BaSeS<sub>3</sub> (P2<sub>1</sub>/m) was studied in PBEsol+D3, where its electron band mass equals 0.40 mₑ.

Sr<sub>2</sub>CaGa<sub>3</sub>Ge<sub>3</sub>H<sub>3</sub> (R3) was studied in PBEsol, where its electron band mass equals 0.26 mₑ.

Within LDA, Zn6S2Se3Te (Pm) is found to have an electron band mass of 0.09 mₑ.

Within PBE+D3(BJ), a freestanding sheet of In<sub>3</sub>Ga<sub>3</sub>Se<sub>4</sub>Te<sub>2</sub> (Cm) (1L) is found to have an electron band mass of 0.17 mₑ.

Within PBEsol, Na<sub>2</sub>TaNbO<sub>6</sub> (C2) (remark: doubtful) is found to have an electron band mass of 2.15 mₑ.

A freestanding sheet of 4H-plumbous iodide (1L) was studied in GLLB-SC, where its electron band mass equals 0.30 mₑ.

Hf<sub>3</sub>Zr<sub>3</sub>N<sub>6</sub>SO<sub>2</sub> (Cm) was studied in PBEsol, where its electron band mass equals 1.27 mₑ.

Within vdW-DF-C09, GaAl5PSb2As3 (Pm) is found to have an electron band mass of 0.11 mₑ.

1T-stannic selenide was studied in MS2, where its electron band mass equals 0.33 mₑ. Experiment gives it an electron mass of 2.9 m_e (trigonal, density-of-states).

Within r2SCAN+D3(BJ), Li<sub>2</sub>CO<sub>3</sub> (dilithium carbonate) (C2/m) is found to have an electron band mass of 1.73 mₑ.

LuInAl2O6 (R3) was studied in AM05, where its electron band mass equals 0.35 mₑ.

TiSiC<sub>2</sub> (P6<sub>3</sub>mc) was studied in optB88-vdW, where its electron band mass equals 0.69 mₑ.

Within r2SCAN, ZrGeSi<sub>4</sub>N<sub>8</sub> (Pm) is found to have an electron band mass of 0.83 mₑ.

InGa<sub>2</sub>Al<sub>2</sub>P<sub>5</sub> (Pm) was studied in TPSS (remark: doubtful), where its electron band mass equals 0.36 mₑ.

In3Ga3Se2Te4 (Cm) was studied in r2SCAN+D3(BJ), where its electron band mass equals 0.25 mₑ.

Within RPBE, KAgAlF<sub>5</sub> (Pmmm) is found to have an electron band mass of 0.68 mₑ.